r²SCAN+D3(BJ) predicts that Ca4AsSbO (I4mm) has a hole effective mass (harmonic mean over directions) of 0.336 mₑ.

N12 gives RbKNaTaSe4 (I-4) a hole effective mass (harmonic mean over directions) of 1.495 mₑ and a maximum zone-centre vibrational frequency of the computational cell of 271.2 cm-1.

LDA gives Mg4ZnCdSe6 (C2/m) a hole effective mass (harmonic mean over directions) of 0.701 mₑ.

PBEsol gives Al1 Ba1 In1 O4 (P6₃) (remark: doubtful) a hole effective mass (harmonic mean over directions) of 2.568 mₑ.

r2SCAN predicts that Ba2 Br1 C1 Cl1 N2 (Cm) (remark: doubtful) has a hole effective mass (harmonic mean over directions) of 7.126 mₑ.

mTASK gives Be1 Hg1 S4 Zn2 (R3m) a hole effective mass (harmonic mean over directions) of 0.654 mₑ.

rMS-RPBEl predicts that Pb3 S3 Te1 Zn1 (Pm) (remark: doubtful) has a hole effective mass (harmonic mean over directions) of 1.199 mₑ.

r2SCAN predicts that Sr3La2O5Te (P4/mmm) has a hole effective mass (harmonic mean over directions) of 0.828 mₑ and a median optical transition energy of 6.328 eV.

r²SCAN+D3(BJ)-ATM gives Li4Zn4As3P (Cm) a hole effective mass (harmonic mean over directions) of 0.206 mₑ and an E_mix (ref. LiZnAs and LiZnP, both P63mc) of 2.985 meV/atom.

MS-PBEl predicts that Cs1 Cu1 S1 (Cmcm) (remark: doubtful) has a hole effective mass (harmonic mean over directions) of 0.986 mₑ.

HSE06 predicts that CsRb3Fe2O4 (Amm2) (remark: doubtful) has a hole effective mass (harmonic mean over directions) of 6.617 mₑ.

LDA gives ordered RbSbS₀.₅Te₀.₅Se (P1) (remark: doubtful) a hole effective mass (harmonic mean over directions) of 1.996 mₑ.